DFT results

r2SCAN+rVV10 predicts that the band of the Si-O stretch of OH bonded to Si (mixed with the bend of OH bonded to Si; motion of the slab's own bonds; 7 modes per cell) at the reacting site before the step O-SiMe3* + WF6 → O-WF5* + SiMe3F (earlier: SiMe3(NMe2) binds at O-H and loses NMe2 as HNMe2) on α-cristobalite SiO2(101) with 4.9 single silanols per nm² (1.6 nm² cell) (remark: such values missed their lab check in r2SCAN+rVV10) has a harmonic wavenumber of the lowest mode in the band of 892 cm-1, a highest harmonic normal-mode frequency within the band of 975 cm-1, an ω_harm for an E-field along the surface normal of 928 cm-1 and a harmonic frequency for in-plane polarization of 911 cm-1.